| Compound | Case | Method | Remark | Result |
|---|---|---|---|---|
| initially clean monoclinic HfO2(-111) with 6.9 HCl per nm² adsorbed | 1.31 nm^2 surface supercell | r2SCAN+rVV10 | a rebuilt layer, which a real surface needn't reach | mean Bader charge before the modification (surface Hf bonded to 1 Cl of the added atoms) 2.69 e; mean Bader charge after the modification (surface Hf bonded to 1 Cl of the added atoms) 2.69 e; mean length of the intact back bonds to O before the modification (surface Hf bonded to 1 Cl of the added atoms) 2.168 Å; mean length of the intact back bonds to O after the modification (surface Hf bonded to 1 Cl of the added atoms) 2.130 Å |
| initially pristine α-Al2O3(0001) after substitution of 2 F for each of 2.9 O atoms per nm² | 1.37 nm^2 surface supercell | r2SCAN+rVV10 | - | mean Bader charge before the modification (surface Al bonded to 1 F of the added atoms) 2.58 e; mean Bader charge after the modification (surface Al bonded to 1 F of the added atoms) 2.60 e; mean length of the intact back bonds to O before the modification (surface Al bonded to 1 F of the added atoms) 1.835 Å; mean length of the intact back bonds to O after the modification (surface Al bonded to 1 F of the added atoms) 1.851 Å |